Computed values

Task: estimate the DFT (r2SCAN) result for F_O-C_O in beta-Ga₂O₃ (space group C2/m) (remark: C_O–F_O(+5) may not be converged).
Answer: metastable transition level above valence band (+5/+4) 0.97 eV

Task: estimate the r2SCAN+rVV10 result for ScOCl (space group Pmmn).
Answer: exfoliation energy 12.8 meV/Å², exfoliation energy 29 meV/atom, layer ionisation energy 8.71 eV and layer electron affinity 3.88 eV

Task: estimate the hybrid DFT (HSE06) result for the point defect In_Cd in ordered Mg₀.₂₅Cd₀.₅Zn₀.₂₅Se (space group I4̄) (2b (0, 0, 0.5)).
Answer: transition level above valence band (+1/0) 2.20 eV and transition level below conduction band (+1/0) 0.03 eV

Q: What does r2SCAN with HSE06 band edges give for Al on Zr's site in HfZrO4 (space group P-1)?
A: The zero phonon line (electron capture at charge 0) is 4.18 eV, the relaxation energy (electron capture at charge 0) is 1.30 eV, the mean phonon energy (electron capture at charge 0) is 50 meV, the lower bound on the Huang Rhys factor (electron capture at charge 0) is 26.0, the classical barrier to nonradiative capture (electron capture at charge 0) is 1.60 eV and the emission peak if radiative (electron capture at charge 0) is 2.88 eV.

Q: What does DFT (r2SCAN) give for the (101) face of CuMn₂Ti₃ (space group P4/mmm) (top layer TiMn, then TiCu)?
A: The moment within spheres of topmost atoms (Mn) is 3.98 μB and the moment within spheres of topmost atoms (Ti) is 1.15 μB.

Task: estimate the hybrid DFT (HSE06) result for the (001) face of Ca₂Sr₂As₂O (space group I4/mmm) (top layer Sr, then As, from the bulk band edges).
Answer: electron affinity 1.54 eV

Q: What does r2SCAN with HSE06 band edges give for Si on Al's site in Ca3AlP3 (space group Pnma) (remark: further charges may be stable)?
A: The unpaired electrons (charge +1) is 0.00 and the unpaired electrons (charge 0) is 1.

Q: What does DFT (r2SCAN) give for the (100) surface of CaNiGe (space group P4/nmm) (ending in half a plane of CaNiGe over CaNiGe)?
A: The surface energy is 1.09 J/m².